DFT results

| Crystal | System | Method | Remark | Result |
|---|---|---|---|---|
| unsupported 8-cation-layer Hf$_{0.5}$Zr$_{0.5}$O$_{2}$ (011) slab cleaved from the monoclinic P21/c phase | interleaved Hf and Zr planes, each face modified by 3 replacement(s) of one O with 2 F per 38 Å² cell | r2SCAN+rVV10 | not checked against measurements; the k-mesh can miss a band edge | ionization energy of the surface with the higher vacuum level 9.84 eV; depth of the valence band maximum below the lower of the two surface vacuum levels 9.77 eV; electron affinity referenced to the higher of the slab's two vacuum levels 5.26 eV; electron affinity of the surface with the lower vacuum level 5.20 eV; calculated bandgap energy (counting any surface states) 4.58 eV |
| freestanding (110)-oriented tetragonal ZrO$_{2}$ (P42/nmc) thin film with a thickness of 6 cation layers | indexed with a = 3.6 Å, b = 3.6 Å, c = 5.2 Å, 1 × (O → NH) per 26 Å² on each surface | one-shot HSE06 on r2SCAN+rVV10 orbitals and geometries | this method missed its lab check; it may have no barrier to the lower form; sensitive to the arrangement of H; only metastable; the k-mesh can miss a band edge | IE from the bulk valence band edge (two-face mean) 7.86 eV |
| unsupported 6-cation-layer HfO$_{2}$ (010) slab cleaved from the monoclinic P21/c phase | H$_{2}$O coverage of 4 per 26 Å² on each side | r2SCAN+rVV10 | the same calculation in HSE06 missed its lab check; some molecules are loosely bound and turn easily; sensitive to the arrangement of H; the k-mesh can miss a band edge | IE from the bulk valence band edge (two-face mean) 5.62 eV |
| a free-standing (100) film of 6 cation layers cut from rock salt (Fm-3m) ZnO | bare | one-shot HSE06 on r2SCAN+rVV10 orbitals and geometries | not checked against measurements; the k-mesh can miss a band edge | E$_{vac}$ − E$_{VBM}$ averaged over both surfaces 6.19 eV; electron affinity averaged over both surfaces 3.65 eV; calculated bandgap energy (counting any surface states) 2.54 eV |
| unsupported AlN(110) film (NaCl structure, Fm-3m, 12 cation layers) | bare surfaces | r2SCAN+rVV10 | not checked against measurements; the k-mesh can miss a band edge | E$_{vac}$ − E$_{VBM}$ averaged over both surfaces 4.75 eV; electron affinity averaged over both surfaces 3.15 eV; calculated bandgap energy (counting any surface states) 1.61 eV |
| substrate-free ultrathin film of anatase-type TiO$_{2}$ (parent space group I41/amd, (001) orientation, 6 cation layers) | bare surfaces | r2SCAN+rVV10 | the same calculation in HSE06 missed its lab check; the k-mesh can miss a band edge | IE from the bulk valence band edge (two-face mean) 7.22 eV |